First-principles data

Q: What does hybrid DFT (HSE06) give for Nb4AgLi3O12 (Im-3, No. 204)?
A: The total magnetic moment per atom is 0.00 μB/atom.

Task: estimate the hybrid DFT (HSE06) result for GaCdTlCs2Se4 (P212121, No. 19).
Answer: total magnetic moment per atom 0.00 μB/atom

Q: What does r2SCAN+U give for V2Ta2SrO11 (Cc, No. 9)?
A: The total magnetic moment per atom is 0.00 μB/atom.

Q: What does r2SCAN+rVV10 give for BiZn3CdSb7 (P21, No. 4)?
A: The total magnetic moment per atom is 0.00 μB/atom.

Q: What does DFT (r2SCAN) give for ScTa2N3 (P63/mmc)?
A: The total magnetic moment per atom is 0.00 μB/atom.

Q: What does DFT (r2SCAN) give for Al2In2ZnHg3Cs4Te12 (C2/c, No. 15)?
A: The total magnetic moment per atom is 0.00 μB/atom.

Task: estimate the rev-vdW-DF2 result for oxygen monofluoride (C2, No. 5).
Answer: total magnetic moment per atom 0.00 μB/atom

Task: estimate the r2SCAN+U result for NH4CuSO3 (R-3, No. 148).
Answer: total magnetic moment per atom 0.00 μB/atom

Task: estimate the DFT (r2SCAN) result for Ta2Dy2Pb3BaO12 (P21, No. 4) (remark: 4f moments left out).
Answer: total magnetic moment per atom 0.00 μB/atom

Task: estimate the r2SCAN+D4 result for GeSiTe3 (R-3).
Answer: total magnetic moment per atom 0.00 μB/atom

Q: What does DFT (r2SCAN) give for GeSi2 (P42/ncm, No. 138)?
A: The total magnetic moment per atom is 0.00 μB/atom.

Task: estimate the optB86b-vdW result for ScTeCl (Pmmn, No. 59).
Answer: total magnetic moment per atom 0.00 μB/atom

Q: What does r2SCAN+rVV10 give for Au3Zr (Pmmn, No. 59)?
A: The total magnetic moment per atom is 0.00 μB/atom.

Q: What does r2SCAN+rVV10 give for cubic BaTiO3 (Pm-3m)?
A: The total magnetic moment per atom is 0.00 μB/atom.

Q: What does DFT (r2SCAN) give for Mo5SiP4 (P-6m2, No. 187)?
A: The total magnetic moment per atom is 0.00 μB/atom.

Task: estimate the DFT (r2SCAN) result for AlZnSbTe (R3m, No. 160).
Answer: total magnetic moment per atom 0.00 μB/atom

Q: What does r2SCAN+U give for NiCo2(PO4)2 (C2/m)?
A: The total magnetic moment per atom is 0.00 μB/atom.

Task: estimate the r2SCAN+rVV10 result for MgCs2Te2 (Ibam, No. 72).
Answer: total magnetic moment per atom 0.00 μB/atom

Task: estimate the DFT (r2SCAN) result for Si15C12N4 (I-43m).
Answer: total magnetic moment per atom 0.00 μB/atom

Task: estimate the r2SCAN+rVV10 result for In2HgO2IBr2 (P-1, No. 2).
Answer: total magnetic moment per atom 0.00 μB/atom

Q: What does rev-vdW-DF2 give for Cs4Ba3Bi(CO3)4SeF3 (P-6m2)?
A: The total magnetic moment per atom is 0.00 μB/atom.

Task: estimate the r2SCAN+U+rVV10 result for divanadium pentoxide (C2/m, No. 12).
Answer: total magnetic moment per atom 0.00 μB/atom

Task: estimate the r2SCAN+rVV10 result for CuAg4I5 (C2/m, No. 12).
Answer: total magnetic moment per atom 0.00 μB/atom

Task: estimate the r2SCAN+rVV10 result for Cs2GeCl2F2 (Fmm2, No. 42).
Answer: total magnetic moment per atom 0.00 μB/atom

Q: What does DFT (r2SCAN) give for thoreaulite (Ta2SnO6)?
A: The total magnetic moment per atom is 0.00 μB/atom.

Q: What does r2SCAN+rVV10 give for PbGeO3 (R-3)?
A: The total magnetic moment per atom is 0.00 μB/atom.

Q: What does r2SCAN+U give for Cr12O17S (P2/c, No. 13)?
A: The total magnetic moment per atom is 0.00 μB/atom.

Q: What does r2SCAN+rVV10 give for B3AsSe2 (R3m, No. 160)?
A: The total magnetic moment per atom is 0.00 μB/atom.

Task: estimate the hybrid DFT (HSE06) result for Ga7LiN7H (P3m1, No. 156).
Answer: total magnetic moment per atom 0.00 μB/atom

Task: estimate the DFT (r2SCAN) result for MnCuTe2 (I-42d, No. 122).
Answer: total magnetic moment per atom 1.00 μB/atom

Q: What does DFT (r2SCAN) give for Ti4GeB4N (P63/mmc, No. 194)?
A: The total magnetic moment per atom is 0.00 μB/atom.

Q: What does DFT (r2SCAN) give for ScNb2MoC3H (P3m1)?
A: The total magnetic moment per atom is 0.00 μB/atom.